Computed values

Cl8Cs3Fe3O2 (Imm2) by r²SCAN+U => density 2.47 g/cm³
LaNiZn (Pnma) by DFT-PBE => density 7.29 g/cm³, energy above competing phases 4 meV/atom, cohesive energy 3.75 eV/atom, states at Fermi level 0.75 per eV per atom
PdS2Ti (R-3m) by DFT-r2SCAN => density 4.95 g/cm³, energy above competing phases 94 meV/atom, cohesive energy 4.73 eV/atom, states at Fermi level 0.49 per eV per atom
KMnCl3 (Pnma) by DFT-r2SCAN => density 2.72 g/cm³, energy above competing phases -16 meV/atom, cohesive energy 3.50 eV/atom [expt.: KMnCl3 (tetragonal perovskite): density 2.67 g/cm³ (flotation in toluene)]